Computed values

- AlN, vacancy-Ca pair (V_{N}–Ca_{Al}), μ_tot(q = +2) = 0 μB, μ_tot(q = +1) = 1 μB: DFT-HSE06 (remark: such values missed their lab check) relaxation energy (charge +2, from the geometry of charge +1) 1.10 eV, Huang Rhys factor (charge +2, from the geometry of charge +1) 30, effective phonon energy (charge +2, along the +2/+1 configuration coordinate) 32 meV, relaxation energy (charge +1, from the geometry of charge +2) 1.22 eV, Huang Rhys factor (charge +1, from the geometry of charge +2) 30, effective phonon energy (charge +1, along the +2/+1 configuration coordinate) 37 meV
- MoSi2 (I4/mmm), Mo-Si divacancy: r²SCAN + transition-state theory with r²SCAN vibrations (remark: this method missed its lab check on diffusion in compounds; a lower path may exist; uses lower magnetic states in which it wasn't relaxed) log10 of the defect's own diffusion coefficient in cm²/s at 300 °C (along c) -42.3
- 4H-SiC, C-Sc pair (C_{i}–Sc_{Si}), at a cubic (k) Si lattice site, total spin moment 0 μB in the +1 charge state and 1 μB in the 0 charge state: DFT-r2SCAN (remark: such values missed their lab check) relaxation energy (charge +1, from the geometry of charge 0) 0.66 eV, Huang Rhys factor (charge +1, from the geometry of charge 0) 16, effective phonon energy (charge +1, along the +1/0 configuration coordinate) 38 meV, relaxation energy (charge 0, from the geometry of charge +1) 0.63 eV, Huang Rhys factor (charge 0, from the geometry of charge +1) 13, effective phonon energy (charge 0, along the +1/0 configuration coordinate) 44 meV
- RhCl(CO)2 adsorbed on Si-terminated MnP-type RhSi(011) (axes b < a < c) precovered with 12.6 H per nm², 1.58 nm² cell: rev-vdW-DF2 (remark: the layer rearranges into a higher form than its reference, and a lower one may exist; it may split as it lands) shortest bond from adsorbate Rh to surface Si 2.28 Å, shortest bond from adsorbate Rh to surface Rh 2.85 Å, shortest bond from adsorbate Cl to surface Si 2.18 Å, Rh-C bond length within the adsorbate 1.91 Å, C-O bond length within the adsorbate 1.15 Å, Rh-Cl bond length within the adsorbate 2.63 Å
- amorphous In-Ga-Zn oxide (In:Ga:Zn = 1:2:1), Ga atom (bonded to 4 O; 3.62 Å from the defect) at an O vacancy holding two H (charge 0; as two H on metals; the missing O was bonded to 1 In, 1 Ga and 1 Zn; nearest metals Zn at 1.8 Å, Ga at 2.1 Å, In at 2.6 Å, Ga at 3.1 Å and Ga at 3.2 Å): DFT-r2SCAN (remark: not checked against measurements; a learned potential made the glass; with the core hole its sign may differ) initial-state Ga 1s binding-energy shift (relative to its element's mean in the defect-free film) -0.28 eV, initial-state Ga 1s binding-energy shift (relative to the same atom without the defect) -0.13 eV
- HfZrO4 (Pc), Y on Zr's site next to interstitial H, net spin 0 μB at charge 0 and 1 μB at charge -1: DFT-HSE06 (remark: one charge is never the lowest (negative U); from an extrapolated curve; such barriers missed their lab check, and real ones can be far lower) classical capture barrier from the configuration-coordinate curves (electron capture at charge 0) 0.16 eV, Marcus capture barrier (electron capture at charge 0) 0.18 eV
- displacement of H2O from [Ga(NH2OH)2(H2O)4]³⁺ by NH2OH to form [Ga(NH2OH)3(H2O)3]³⁺ in aqueous solution, ligand, in any protonation state: hydroxylamine: PBE0-D3(BJ)/SMD//B3LYP-D4 with 12 explicit outer waters (remark: the same calculation in ωB97M-V/SMD missed its lab check; the method's mean absolute error on like measurements is 3.3 log units) log10 of the binding constant at 25 °C 0.8
- clean GaAs(110) surface, Cl atom (bonded to B; Cl-B 1.90 Å; one of 2 alike) of intact adsorbed BCl3, adsorbed at a surface density of 0.74 × 10¹⁴ per cm²: r²SCAN on r²SCAN+rVV10 geometries Bader charge of Cl (ground state) -0.68 e, Bader charge of Cl (with the core hole, counting its charge) -0.02 e, adsorbate's gain of Bader electrons with the core hole (which overstates the charge transfer) 0.36
- OH-bearing amorphous SiO2 in reconstructed form, with HCl added at 0.7 per nm², recoil ejection of HCl from the surface, single trajectory, 0.5007 eV kick to the whole HCl along the outward normal, not covalently bound, Cl 0.22 Å below the topmost atom, 1.45 nm² surface cell at 0 K: r²SCAN molecular dynamics (remark: a learned potential made the glass) greatest force pulling the HCl back 0.20 eV/Å, rise of the HCl at the greatest force 1.47 Å, angle of its flight from the normal (as the HCl comes clear) 31 degrees, kinetic energy of its lateral motion (as the HCl comes clear) 0.04 eV, kinetic energy of its rotation and vibration (as the HCl comes clear) 0.00 eV, kinetic energy of the slab (as the HCl comes clear) 0.01 eV
- Ru(0001) fully covered with fcc-site H, C atom (bonded to 3 F, and to Ru of the surface) of intact adsorbed CF3, adsorbed at a surface density of 0.99 × 10¹⁴ per cm²: PBEsol ΔSCF on r²SCAN+rVV10 geometries (remark: not checked against measurements; at best metastable, as a reacted form is lower) core-level C 1s binding-energy shift (relative to C bonded to 4 H in gaseous CH4, after adding the adsorbate-free surface's work function) 3.53 eV
- In at the Mo(110)/β-Si3N4(0001) coincidence interface, solute occupying an Mo site 1.1 Å from the interface plane, one per 1.05 nm², surface cells matched 15:2, rotated by 19.5°, Si3N4 strained 3.6% and 1.5%: DFT-r2SCAN (remark: not checked against measurements; an idealized interface, with no sites tried inside the Si3N4) segregation energy from a substitutional site in bulk Mo (negative if bound) -0.28 eV
- TaN(100) (cubic, clean, distorted), N atom (in C6H18N3Sn; bonded to 2 C and Sn, and to Ta of the surface; one of 2 alike) of reacted Sn(NMe2)4 (split into C6H18N3Sn (on Ta) and C2H6N (on Ta)), adsorbed at a surface density of 0.65 × 10¹⁴ per cm²: r²SCAN+rVV10 (remark: the thin slab distorts; the surface is metastable, as it has a lower form; other products may be lower) bond length N-C 1.47 Å, bond length N-Sn 2.28 Å, bond length N-Ta (to the surface) 2.28 Å, height above the adsorbate-free surface's top heavy atom 1.7 Å
- Cu (Fm-3m), K on Cu's site: DFT-r2SCAN (remark: not checked against measurements) solution energy (against bulk K) 4.21 eV
- the aqueous conversion of [Zr(C5H8NO2)(OH)3(H2O)] (distorted octahedral, singlet, ligand bound by 1 amine N and 1 carboxyl O) to [Zr(C5H9NO2)(OH)4(H2O)] (octahedral, singlet, ligand bound by 1 carboxyl O, protonated at amine N), balanced by liquid water; ligand, in any protonation state: L-prolinate: r²SCAN-D4/SMD//B3LYP-D4 with no outer waters (remark: not checked against measurements) standard Gibbs energy change at 25 °C 10.4 kJ/mol
- a-Ga2O3, O atom (bonded to 3 Ga; 2.86 Å from the defect) (the higher in coupling of 2 such) at interstitial H (charge +1; as a hydroxyl; nearest metals Ga at 2.5 Å, Ga at 2.5 Å, Ga at 2.8 Å, Ga at 2.9 Å and Ga at 3.2 Å): LAK on r²SCAN geometries (remark: such values missed their lab check; a learned potential made the glass; includes a lasting rearrangement of the glass) quadrupole coupling C_Q of ¹⁷O 6.06 MHz
- aqueous [La(C3H3O4)(H2O)8]²⁺, tricapped trigonal prismatic, singlet, ligand bound by 1 carboxyl O, protonated at carboxyl O; ligand, in any protonation state: malonate: B3LYP-D4/C-PCM with no outer waters bond length from La to the ligand's carboxyl O 2.582 Å, shortest bond length from La to water 2.643 Å, longest bond length from La to water 2.682 Å
- In-Zn-O in the amorphous phase (In:Zn at. ratio 5:1), H atom (of a hydroxyl; nearest O at 0.979 and 2.71 Å; its O has In at 2.18 Å (which has 4 O), In at 2.32 Å (6 O), In at 2.32 Å (6 O)) at interstitial H (charge -1; as a hydroxyl; nearest metals In at 2.4 Å, In at 2.7 Å, In at 2.8 Å, In at 2.8 Å and Zn at 3.2 Å): HSE06 on r²SCAN geometries (remark: such values missed their lab check, which had only other elements; a learned potential made the glass; it may ionize in a larger cell; metals trap two of the electrons, and in HSE06 such forms are almost never as stable as charge +1; includes a lasting rearrangement of the glass) quadrupole coupling C_Q of ²H 0.265 MHz, field-gradient asymmetry η 0.02
- clean (001)-oriented monoclinic HfO2 surface, O atom (bonded to Ru) of intact adsorbed RuO4, adsorbed at a surface density of 0.95 × 10¹⁴ per cm²: PBEsol ΔSCF on r²SCAN+rVV10 geometries (remark: its lab check passed, but had no case like this; the surface is metastable, as it has a lower form; a bond of the surface opens; less sure, as electrons probably drifted into a level that the hole pulls down) core-level O 1s binding energy (from the vacuum level of the adsorbate-free surface, calibrated to one measured line) 537.80 eV, core-level O 1s binding-energy shift (relative to the substrate's own line) 1.62 eV
- polar orthorhombic Hf0.5Zr0.5O2(111) thin film (space group Pca2_1) with platinum (111) top and bottom electrodes shorted together, 6 cation planes thick, ordered alloy, fcc Pt strained to fit the film, abrupt single-domain model, polarization counted from cubic fluorite, with 1 O removed for each outermost cation at its top interface, polarized toward the top interface: RPBE on r²SCAN+rVV10 geometries (remark: not checked against measurements; an electrode reconstructed; the film became polar in the plane at an interface; an electrode reconstructed in the reference capacitor) shift of the top interface's electron barrier from the stoichiometric interface's -1.08 eV
- amorphous InGaZnO4, Ga atom (bonded to 4 O; 3.61 Å from the defect) at interstitial H (charge -1; as H on metal; nearest metals Ga at 1.7 Å, Zn at 1.7 Å, Zn at 2.7 Å, Ga at 3.3 Å and Ga at 3.3 Å): DFT-r2SCAN (remark: not checked against measurements; a learned potential made the glass; usually not the lowest form at this charge; includes a lasting rearrangement of the glass; without the cell's charged background, about 0.2 eV higher per unit of positive charge; with the core hole its sign may differ) initial-state Ga 1s binding-energy shift (relative to its element's mean in the defect-free film) 0.12 eV, initial-state Ga 1s binding-energy shift (relative to the same atom without the defect) -0.16 eV
- Ga-Zn-O in the amorphous phase (Ga:Zn at. ratio 1:1), O atom (bonded to 1 Ga and 2 Zn; 2.82 Å from the defect) at an O vacancy holding two H (charge 0; as two H on metals; the missing O was bonded to 2 Ga and 1 Zn; nearest metals Ga at 1.8 Å, Zn at 2.0 Å, Zn at 3.0 Å, Zn at 3.1 Å and Ga at 3.2 Å): DFT-r2SCAN (remark: such values missed their lab check; a learned potential made the glass; includes a lasting rearrangement of the glass) quadrupole coupling C_Q of ¹⁷O 4.11 MHz, field-gradient asymmetry η 0.60
- amorphous phase of In-Ga-Zn-O with 1:4:1 cation stoichiometry, Ga atom (bonded to 5 O; 3.47 Å from the defect) at an O vacancy holding two H (charge 0; as two H on metals; the missing O was bonded to 1 In, 1 Ga and 1 Zn; nearest metals Ga at 1.7 Å, Zn at 2.1 Å, In at 2.3 Å, Ga at 3.3 Å and Ga at 3.7 Å): DFT-r2SCAN (remark: not checked against measurements; a learned potential made the glass; with the core hole its sign may differ) initial-state Ga 1s binding-energy shift (relative to its element's mean in the defect-free film) -0.08 eV, initial-state Ga 1s binding-energy shift (relative to the same atom without the defect) 0.08 eV
- amorphous phase of In-Ga-Zn-O with 10:1:1 cation stoichiometry, In atom (neighbours O at 2.10, 2.17, 2.24 and 2.35 Å; nearest metal In at 3.16 Å; 2.08 Å from the defect) with the most spin in its sphere at an O vacancy holding one H (charge 0; as H on metal; the missing O was bonded to 2 In and 1 Ga; nearest metals In at 2.1 Å, Ga at 2.2 Å, In at 2.4 Å, Zn at 3.8 Å and In at 3.9 Å): HSE06 on r²SCAN geometries (remark: a learned potential made the glass; it may ionize in a larger cell; this form is never the stable one in HSE06) net s spin on the atom (in its PAW sphere) 0.185 electrons, net p spin on the atom (in its PAW sphere) 0.076 electrons, net d spin on the atom (in its PAW sphere) 0.003 electrons
- bare Al(111), C atom (in CH3; bonded to 3 H, and to Al of the surface) of the adsorbed product of the step OMe* → O* + CH3* (earlier: OMe is adsorbed alone), coverage 0.91 per nm²: RPBE ΔSCF on r²SCAN+rVV10 geometries (remark: not checked against measurements; the product may have lower forms) core-level C 1s binding-energy shift (relative to C bonded to 3 H and O in gaseous MeOH, after adding the adsorbate-free surface's work function) -5.08 eV
- elementary step Al(CH3)2Cl* → Al(CH3)Cl* + CH3* over the Al termination of Al3Ti(110) in the presence of preadsorbed bromine (8.6 atoms/nm²), in-plane cell area 1.4 nm²: harmonic transition-state theory on r²SCAN+rVV10//rev-vdW-DF2 (remark: the same calculation in rev-vdW-DF2 missed its lab check on clean surfaces' barriers; the layer has a lower arrangement that the search missed; counts from the reactant's rearranged layer; the top may be too high, as its layer is in a higher form than the reactant's; may include a further rebuilding of the surface; a lower path, on which other bonds change too, may exist; only an estimate, as no saddle converged; may be too fast, as any rise to the separated fragments isn't counted) log10 of the reaction probability per collision from the gas (300 °C, if the layer doesn't block it) -40.5
- Si0.5Ge0.5(100)-(2×1), with one H on each dimer atom, recoil ejection of GeH from the surface, kick 50° from the outward normal at a random open azimuth to the group GeH as a whole, which has 2 Ge-Ge and 1 Ge-Si bonds to the surface and whose Ge lies 1.45 Å below the highest atom, 1.22 nm² cell at 0 K: r²SCAN+rVV10 on r²SCAN geometries (remark: not checked against measurements) frozen-atom removal energy (to take neutral GeH far away with every atom frozen) 6.19 eV
- gaseous WF5(SH), name: pentafluoro(sulfanyl)tungsten: binary-encounter-Bethe (BEB) theory on G0W0 levels//ωB97X-D3(BJ) (remark: not checked against measurements) total electron-impact ionization cross section at 100 eV 13.3 Å², total electron-impact ionization cross section at 200 eV 11.8 Å², total electron-impact ionization cross section at 500 eV 7.60 Å², total electron-impact ionization cross section at 1000 eV 4.79 Å²
- Ga3AlP4 (P-43m), Pd on Ga's site, an ordered alloy: DFT-HSE06 (remark: less sure for a partly filled d or f shell; a charge may not be stable) transition level above valence band (-2/-3) 2.20 eV, transition level below conduction band (-2/-3) 0.09 eV
- InMe3 adsorbed on bare β-Si3N4(10-10), coverage 0.76 per nm², reacted: split into InCH3 (on N) and 2 × CH3 (on Si), 2 In-C bonds opened: r²SCAN+rVV10 nonlocal dispersion term of the adsorption energy -0.40 eV
- bare Pt(111), Hf atom (bonded to 4 Cl, and to 2 Pt of the surface) of intact adsorbed HfCl4, coverage 0.94 per nm²: r²SCAN ΔSCF on r²SCAN+rVV10 geometries (remark: its lab check passed, but had no case like this; its calibration, in a metal, may not carry over; less sure for a transition metal in a compound) core-level Hf 4f7/2 binding energy (from the Fermi level, calibrated to one measured line) 15.83 eV
- Si–Ge bond cleavage in Si(GeH3)3-GeH3 (SiGe cluster model) by HF2⁻ and NH4⁺ in aqueous solution, associative alternative to the most favorable pathway found, 1 M etchant as a preformed complex, 3 added explicit waters: LC-ωPBE-D3(BJ)/SMD//B3LYP-D4 (remark: this method missed its lab check; ωB97M-V's barriers for Ge and SiGe are far above those from measured etch rates) Gibbs energy barrier at 25 °C (largest rise from the reactants or any minimum reached first) 132.5 kJ/mol
- α-quartz GeO2 (P3121), Y-Si pair (Y_{Ge}–Si_{Ge}), charge 0, spin 1/2, about C1 symmetry, nucleus: Y with 6 O at 2.04 to 3.06 Å, part of the defect, 2.48 Å from the atom with the most spin: DFT-HSE06 (remark: a lower, rearranged state exists; the isotropic part lacks core polarization) principal ⁸⁹Y hyperfine value (smallest in size) 4.80 MHz, principal ⁸⁹Y hyperfine value (middle in size) 4.84 MHz, principal ⁸⁹Y hyperfine value (largest in size) 4.99 MHz